First-principles data

HgCdBr3 [C2/m, no. 12] / HSE06 hybrid DFT / calculated smallest direct band-gap energy Eg,dir: 3.52 eV / calculated band gap with SOC: 3.50 eV / calculated minimum direct band gap with spin-orbit coupling: 3.50 eV
Li2TlMnCl8 [P-1, no. 2] / HSE06 hybrid DFT / calculated smallest direct band-gap energy Eg,dir: 2.11 eV / calculated band gap with SOC: 1.94 eV
YGaSe2 [R-3m, no. 166] / r2SCAN+rVV10 / calculated smallest direct band-gap energy Eg,dir: 1.63 eV
Na2PbMgF6 [R3, no. 146] / HSE06 hybrid DFT / calculated smallest direct band-gap energy Eg,dir: 6.18 eV / calculated band gap with SOC: 5.75 eV / calculated minimum direct band gap with spin-orbit coupling: 5.78 eV
Ba3ScAs3 [P21/c] / HSE06 hybrid DFT / calculated smallest direct band-gap energy Eg,dir: 1.97 eV / calculated band gap with SOC: 1.92 eV
NaAg2SeCl8 [P2/m, no. 10] / HSE06 hybrid DFT / calculated smallest direct band-gap energy Eg,dir: 0.49 eV
BaGeRuO6 [P312, no. 149] / HSE06 hybrid DFT / calculated smallest direct band-gap energy Eg,dir: 1.72 eV
HgGeSe [P3m1, no. 156] / GW (G0W0@HSE06) / calculated smallest direct band-gap energy Eg,dir: 1.71 eV / Z(VBM): 0.78 / quasiparticle weight at the conduction band minimum: 0.80 / calculated band gap with SOC: 0.65 eV / calculated minimum direct band gap with spin-orbit coupling: 1.65 eV
BaThN2 [P63/mmc, no. 194] / r2SCAN meta-GGA / calculated smallest direct band-gap energy Eg,dir: 0.93 eV / calculated band gap with SOC: 0.61 eV
NdB3O6 [C2/c, no. 15] / HSE06 hybrid DFT (remark: 4f levels left out) / calculated smallest direct band-gap energy Eg,dir: 7.45 eV
Ba2CuWO6 [C2, no. 5] / r2SCAN+U / calculated smallest direct band-gap energy Eg,dir: 2.01 eV / calculated band gap with SOC: 1.96 eV
C10H6Br6HgN2 [C2/m, no. 12] / r2SCAN+rVV10 / calculated smallest direct band-gap energy Eg,dir: 2.83 eV / calculated band gap with SOC: 2.76 eV
Tb3GaO6 [Cmc21, no. 36] / r2SCAN meta-GGA (remark: 4f levels left out) / calculated smallest direct band-gap energy Eg,dir: 4.46 eV
C10H11NO4S [P-1, no. 2] / HSE06 hybrid DFT / calculated smallest direct band-gap energy Eg,dir: 3.16 eV / calculated band gap with SOC: 3.09 eV
HgScF5 [Immm] / HSE06 hybrid DFT / calculated smallest direct band-gap energy Eg,dir: 5.75 eV / calculated band gap with SOC: 4.77 eV / calculated minimum direct band gap with spin-orbit coupling: 5.57 eV
HoAl3C3 [P63/mmc, no. 194] / HSE06 hybrid DFT (remark: 4f levels left out) / calculated smallest direct band-gap energy Eg,dir: 1.67 eV
CsRbSnCl6 [P312, no. 149] / HSE06 hybrid DFT / calculated smallest direct band-gap energy Eg,dir: 4.38 eV / calculated band gap with SOC: 4.37 eV / calculated minimum direct band gap with spin-orbit coupling: 4.38 eV
KLiIn2O4 [Cmcm] / HSE06 hybrid DFT / calculated smallest direct band-gap energy Eg,dir: 2.72 eV / calculated band gap with SOC: 2.58 eV
KSrFeF6 [P312] / HSE06 hybrid DFT / calculated smallest direct band-gap energy Eg,dir: 5.51 eV
Ba2MnTeO6 [Fm-3m, no. 225] / HSE06 hybrid DFT / calculated smallest direct band-gap energy Eg,dir: 2.32 eV / calculated band gap with SOC: 2.33 eV
AgBiPdSe3 [P212121, no. 19] / HSE06 hybrid DFT / calculated smallest direct band-gap energy Eg,dir: 1.15 eV / calculated band gap with SOC: 0.89 eV / calculated minimum direct band gap with spin-orbit coupling: 0.99 eV
C4H16Mo4N2O14 [P-1] / r2SCAN+U+rVV10 / calculated smallest direct band-gap energy Eg,dir: 3.01 eV
AgCu2InF8 [I-4, no. 82] / HSE06 hybrid DFT / calculated smallest direct band-gap energy Eg,dir: 2.70 eV
BaGaSnH [P3m1, no. 156] / HSE06 hybrid DFT / calculated smallest direct band-gap energy Eg,dir: 0.82 eV / calculated band gap with SOC: 0.67 eV / calculated minimum direct band gap with spin-orbit coupling: 0.67 eV
Li2ScGaCl6 [R3] / r2SCAN meta-GGA / calculated smallest direct band-gap energy Eg,dir: 3.12 eV
NiU2O6 [P321] / HSE06 hybrid DFT / calculated smallest direct band-gap energy Eg,dir: 3.73 eV
LaAgTe2 [P21/c, no. 14] / r2SCAN+rVV10 / calculated smallest direct band-gap energy Eg,dir: 1.64 eV / calculated band gap with SOC: 1.46 eV
KMoF6 [Immm, no. 71] / r2SCAN+U / calculated smallest direct band-gap energy Eg,dir: 1.66 eV
Ag3MoCl7 [Cm, no. 8] / HSE06 hybrid DFT / calculated smallest direct band-gap energy Eg,dir: 1.19 eV
BiSnIrO6 [P-31c, no. 163] / HSE06 hybrid DFT / calculated smallest direct band-gap energy Eg,dir: 0.43 eV
cubic PbZrO3 [Pm-3m, no. 221] / HSE06 hybrid DFT / calculated smallest direct band-gap energy Eg,dir: 3.48 eV / calculated band gap with SOC: 3.10 eV / calculated minimum direct band gap with spin-orbit coupling: 3.10 eV
Na3Y2ScS6 [C2/m, no. 12] / r2SCAN meta-GGA / calculated smallest direct band-gap energy Eg,dir: 2.84 eV